Simulation summary

* YCoW₂O₈ (Pc): r²SCAN+U magnetization M 0.2 μB per atom
* Cs₂TeO₄ (Pnma): r²SCAN+rVV10 magnetization M 0.0 μB per atom
* CrGe₁₅Te₈Se₈ (P1): r²SCANh magnetization M 0.1 μB per atom
* orthorhombic PdSe₂: r²SCAN magnetization M 0.0 μB per atom
* calcite-type AlBO₃: r²SCAN magnetization M 0.0 μB per atom
* In2Mo3O12 (Pbcn): r²SCAN magnetization M 0.0 μB per atom
* Cr₇TcN₁₆ (P6̄m2): r²SCAN (remark: the magnetic order is undecided) magnetization M 0.0 μB per atom
* SO2 (Aea2): r²SCAN+rVV10 magnetization M 0.0 μB per atom
* Rb₂PtAs₂ (Cmcm): r²SCAN magnetization M 0.0 μB per atom
* SmScO3 (Pnma): r²SCAN (remark: 4f moments left out) magnetization M 0.0 μB per atom
* Mo₂IrB₂ (Pnnm): revTPSS magnetization M 0.0 μB per atom
* La₂MgIn₃ (Fmmm): r²SCAN+rVV10 magnetization M 0.0 μB per atom
* Bi2Sn3Te6 (R-3m): HSE06 magnetization M 0.0 μB per atom
* MnPd₁₅Se₃₂ (P1̄): r²SCAN (remark: the magnetic order is undecided) magnetization M 0.1 μB per atom
* Fe₂WO₆ (P4₂/mnm): r²SCAN+U magnetization M 0.0 μB per atom
* Be₈Ge₈SbAs₃P₁₂ (C2): r²SCANh magnetization M 0.0 μB per atom